According to ωB97X-D3(BJ), the gas-phase reaction TaF5 + HBr → TaBrF4 + HF has a Ta-Br distance (new bond, first product) of 2.41 Å, a Mayer bond index for the Ta-Br bond formed in the first product of 1.18, a Ta Hirshfeld charge (first product) of 0.90 e, a r_H–F (new bond in product 2) of 0.93 Å and a MBO(H–F) for the new bond in the second product of 0.97.